Calculated properties

[PBEsol on HSE06 geometries] SiO2/Si(001) (model 2), O vacancy with added 2 F (charge 0; 0.4 Å into the amorphous SiO2 from the interface; nearest its centre are F at 1.0 Å, F at 1.4 Å and Si at 2.1 Å) in a stack (remark: atoms' shifts narrowly missed their lab check; one small model of the interface): defect-induced Si 2p core-level binding-energy shift without final-state effects, for an individual atom 2.1 Å from the defect centre = -0.14 eV, defect-induced Si 2p core-level binding-energy shift without final-state effects, for an individual atom 2.2 Å from the defect centre = 0.10 eV, defect-induced O 1s core-level binding-energy shift without final-state effects, for an individual atom 2.4 Å from the defect centre = 0.07 eV, defect-induced O 1s core-level binding-energy shift without final-state effects, for an individual atom 3.0 Å from the defect centre = 0.09 eV, defect-induced Si 2p core-level binding-energy shift without final-state effects, for an individual atom 3.4 Å from the defect centre = 0.02 eV, defect-induced O 1s core-level binding-energy shift without final-state effects, for an individual atom 3.5 Å from the defect centre = 0.22 eV